DFT results

Compound  Space group  System  Theory  Remark  γ<sub>surf</sub> [J m⁻²]
Ac<sub>2</sub>Cu<sub>2</sub>O<sub>5</sub>(110) slab  C2/m, No. 12  7.8 Å thick  hybrid DFT (HSE06)  doubtful: it includes the strain energy of another functional's geometry  0.7
TaNbN2  Imm2  (100) surface, 7.2 Å film  SevenNet-l3i5 (machine-learned potential)  -  2.7
K<sub>3</sub>BP<sub>2</sub>(110) slab  C2/c, No. 15  6.2 Å thick  DFT-LDA  doubtful: it includes the strain energy of another functional's geometry  0.3
Fe<sub>3</sub>Ni<sub>2</sub>(100) slab  Pmna, No. 53  8.0 Å thick  BEEF-vdW  doubtful: it includes the strain energy of another functional's geometry  2.1
Zr<sub>8</sub>Au(100) slab  I4/mmm, No. 139  9.5 Å thick  DFT (r2SCAN)  -  1.8
NaAuC<sub>2</sub>(110) slab  P4/mmm, No. 123  13.1 Å thick  r2SCAN+D3(BJ)  -  0.3
Mg<sub>3</sub>Y<sub>3</sub>PdCu<sub>2</sub>(10-10) slab  P-62m, No. 189  6.4 Å thick  SevenNet-0 (machine-learned potential)  -  0.9
CoNi2  I41/amd  (001) surface, 5.2 Å film  DFT (PBEsol)  -  2.9